Simulation summary

Q: What does r²SCAN give for EuAu2GaAl [P4/nmm]?
A: The density of states at the Fermi energy is 0.63 per eV per atom.

Q: What does r²SCAN give for Mo3S4 [P-1]?
A: The single-crystal elastic constant C44 is 93.8 GPa, the single-crystal elastic constant C55 is 84.6 GPa, the single-crystal elastic constant C66 is 80.0 GPa, the single-crystal elastic constant C14 is 20.8 GPa, the single-crystal elastic constant C15 is -6.1 GPa and the single-crystal elastic constant C16 is -1.8 GPa.

Q: What does r²SCAN+rVV10 give for AcBiOSe2 [P4/nmm]?
A: The computed direct band gap is 0.88 eV and the bandgap calculated with spin–orbit coupling (SOC) is 0.26 eV.

Q: What does r²SCAN+U give for α-NaVO(PO4)?
A: The band gap pressure coefficient is -17.7 meV/GPa, the computed V(dE_g/dV) is 1.68 eV, the computed slope of the minimum direct gap vs. ln(V/V_0) is 1.56 eV, the relative change in magnetic moment per unit volumetric strain, (dM/M)/(dV/V) is 0.32 and the modulus of hydrostatic compression is 94.9 GPa.

Q: What does r²SCAN give for Cs4TlF5 [I4]?
A: The 5p orbital population per Cs atom (occupied states) is 5.9, the cesium 5p band centre (filled states only, valence band top at zero) is -6.36 eV, the 6s orbital population per Tl atom (occupied states) is 1.8, the thallium 6s band centre (filled states only, valence band top at zero) is -2.52 eV, the 6p orbital population per Tl atom (occupied states) is 0.5 and the thallium 6p band centre (filled states only, valence band top at zero) is -2.38 eV.

Q: What does r²SCAN give for Mg4In5Al [P4/m]?
A: The unscreened free-electron (Drude) plasma energy is 8.02 eV, the lowest unscreened intraband plasma energy over electric-field directions is 7.88 eV, the lowest plasmon energy is 11.69 eV, the quasi-static Q_LSPR (−ε_1/ε_2) at 633 nm is 1.6, the solar absorptance of an opaque sample is 14 % and the daylight transmittance of a 10 nm film is 13 %.

Task: estimate the r²SCAN result for Ba6Pt2N [P21/c].
Answer: atomic volume 37 Å³/atom

Q: What does r²SCAN+rVV10 give for La2YP3 [I4/mmm]?
A: The bulk modulus B_0 is 81 GPa.

Task: estimate the r²SCAN+U shifted to the HSE06 gap result for CoTi(SO4)3 [Cc].
Answer: E_onset (direct absorption, α = 1/μm) 3.05 eV, computed onset energy in excess of the band gap E_g 0.05 eV, E_onset (direct absorption, α = 10/μm) 4.04 eV, coefficient of direct absorption for 589 nm light 0.00 per μm and ideal PCE at 0.5 μm absorber thickness (direct transitions only) 3.3 %

Q: What does r²SCAN+rVV10 give for the 193Ir Mössbauer spectrum of IrO2H5Cl6 [C2/c]?
A: The δ_IS (Ir, rel. to Ir metal) is -0.31 mm/s.

Task: estimate the r²SCAN+rVV10 result for Rb2MgGeTe4 [I-42m].
Answer: in-plane (ab) electron effective mass 0.39 mₑ and effective mass of electrons along the crystallographic c axis 0.48 mₑ

Task: estimate the r²SCAN result for Sc4IrIn3 [P4/mmm].
Answer: single-crystal elastic constant C11 136 GPa, single-crystal elastic constant C12 45.6 GPa, single-crystal elastic constant C13 65.6 GPa, single-crystal elastic constant C33 121 GPa, single-crystal elastic constant C44 63.8 GPa and single-crystal elastic constant C66 51.6 GPa